Formula & Case & Method & Remark & Contribution of the assigned motion to the band [%] \\
\hline
pristine β-Si3N4(0001) & band of the Si-N stretch of N bonded to Hf and two Si (mixed with the Hf-N stretch of N bonded to Hf and two Si; skeletal bend at Si bonded to four N; one mode per cell) at the reacting site after the step Hf(NEtMe)4 → Hf(NEtMe)3* + NEtMe*, in-plane cell area of 1.5 nm² & r2SCAN+rVV10 & the product may have lower forms; less sure, as it couples to atoms that were held & 34 \\